DFT (r2SCAN) run on Σ73 (1 1 12)[1-10] symmetric tilt grain boundary in bcc Mo (remark: not checked against measurements; may depend on the cell's size) finished: work of separation = 5.32 J/m²
B2GP-PLYP-D3(BJ)//ωB97X-D3(BJ) run on dissociative ionization of gaseous ClOF into ClF + O⁺ + 2 e⁻ by electron impact (remark: not checked against measurements) finished: thermochemical threshold energy at 0 K = 15.26 eV
rev-vdW-DF2 run on the reaction 1/2 [Cu(Me-amd)]2(g) → Cu(s) + CH3CHNCH3(g) + HCN(g) + 1/2 H2(g), Me-amd: N,N'-dimethylacetamidinate (remark: this method missed its lab check, putting depositions too far uphill) finished: electronic reaction energy = 1.43 eV, reaction free energy with each gas at 1 bar (200 °C) = -0.33 eV, reaction free energy with each gas at 1 bar (300 °C) = -0.64 eV, reaction free energy with each gas at 1 bar (400 °C) = -0.95 eV
transition-state theory on r2SCAN on r2SCAN+rVV10 geometries run on low-density SiO2 glass, one CO molecule (remark: not checked against measurements; the glass is a bond-switching model; uncertain by an order of magnitude or more; a real film may be far more permeable) finished: log10 of the permeability in mol/(m s Pa) (dilute gas, 25 °C, median over 5 cells) = -16.7, log10 of the permeability in mol/(m s Pa) (dilute gas, 200 °C, median over 5 cells) = -16.0, log10 of the permeability in mol/(m s Pa) (dilute gas, 400 °C, median over 5 cells) = -15.4, log10 of the permeability in mol/(m s Pa) (dilute gas, 900 °C, median over 5 cells) = -14.7
DFT (r2SCAN) run on low-density amorphous structure of InGaZnO4 at 5.24 grams per cubic centimetre, In atom (neighbours O at 1.98, 2.05, 2.11 and 2.20 Å; nearest metal Zn at 3.26 Å; 2.74 Å from the defect) at interstitial H (charge 0; as H on metal; nearest metals Zn at 1.8 Å, In at 2.7 Å, In at 3.0 Å, Zn at 3.4 Å and Zn at 3.5 Å) (remark: a learned potential made the glass; this form is never the stable one in HSE06) finished: net s spin on the atom (in its PAW sphere) = -0.003 electrons, net p spin on the atom (in its PAW sphere) = -0.003 electrons, net d spin on the atom (in its PAW sphere) = 0.000 electrons
r2SCAN with HSE06 band edges run on 3C-carborundum [F-43m, no. 216], substitutional Be on the C site (Be_C) (remark: a charge may not be stable) finished: transition level above valence band (+2/+1) = 1.06 eV, transition level below conduction band (+2/+1) = 1.17 eV
DFT (r2SCAN) run on aluminium nitride (AlN), substitutional H on the N site (H_N), charge-neutral defect, H relaxed from the lattice site to an interstitial-like position next to a vacancy finished: distance from H to Al (the 2 nearest Al among the neighbors of H and of its starting site) = 1.63 Å, stretching force constant between H and Al (the 2 nearest Al among the neighbors of H and of its starting site) = 6.8 eV/Å², distance from H to Al (the 3rd nearest Al among the neighbors of H and of its starting site) = 2.11 Å, stretching force constant between H and Al (the 3rd nearest Al among the neighbors of H and of its starting site) = -1.3 eV/Å², distance from H to N (the 2 nearest N among the neighbors of H and of its starting site) = 2.29 Å, stretching force constant between H and N (the 2 nearest N among the neighbors of H and of its starting site) = 3.4 eV/Å²
rev-vdW-DF2 run on splitting of surface-bound HCOOH into surface-bound HCOO and H on the ruthenium (0001) surface already carrying 1.9 ethylcyclopentadienyl ligands per square nanometer, lateral cell area: 1.59 nm² (remark: not checked against measurements) finished: reaction energy (each species adsorbed separately) = -1.32 eV